{"formula": "SiBr₃CH₃(ads) → SiBr₂CH₃(ads) + Br(ads) on Si-terminated tetragonal WSi₂(112)", "xc": "rev-vdW-DF2", "r(Si···Br) of the scissile bond in the transition structure [angstrom]": 2.35, "rigid-slab imaginary frequency at the first-order saddle point, given as a positive number [cm^-1]": 52, "Bader charge on the adsorbate in the transition state (net) [e]": -0.27, "ZPE correction to the forward barrier [eV]": -0.03}
{"formula": "oxidation of the Ge–Si bond in GeH₂(SiH₃)-SiH₃ (a cluster model of SiGe) by aqueous H₂O₂ in the presence of NH₃", "case": "3 extra explicit H2O, preassociated etchant at 1 mol/L, multistep oxidation", "xc": "ωB97M-V/SMD//B3LYP-D4", "remark": "this method missed its lab check; the vibrations don't confirm a saddle", "Gibbs energy of the third transition state relative to the separated reactants (Ge-O forms, O-O breaks and 2 H transfers, 25 °C) [kJ/mol]": 78.0}
{"formula": "CuAl", "sg": "C2/m", "case": "copper-on-aluminum antisite, β = 125° cell setting, Wyckoff site with 4 equivalent positions per conventional cell, site symmetry m, lowest among such forms found", "xc": "RPBE + dilute-defect thermodynamics with r2SCAN vibrations", "remark": "not checked against measurements", "log10 ceq (per lattice site) at 400 °C, stoichiometric composition": -5.1, "log10 of the equilibrium defect concentration per lattice site at 400 °C with 0.2 at.% excess Al": -5.7, "log10 of the equilibrium defect concentration per lattice site at 400 °C with 0.2 at.% excess Cu": -4.5}
{"formula": "InGaZnO₄ (indium gallium zinc oxide)", "sg": "P2/m", "case": "complex of a substitutional nitrogen impurity at the oxygen site and an indium-site vacancy, Ga and Zn ordered in rows, charge 0, spin 1, on the In site with 6 O at a mean 2.19 Å and the O site with 1 Ga and 3 In at a mean 2.15 Å, about C1 symmetry, nucleus: O with 2 Ga at 1.87 to 2.19 Å and 2 Zn at 1.95 to 1.97 Å, 3.06 Å from the atom with the most spin", "xc": "r2SCAN on HSE06 geometries", "remark": "the sign means little, as η is near 1", "eQV_zz/h at the ¹⁷O nucleus [MHz]": 2.53}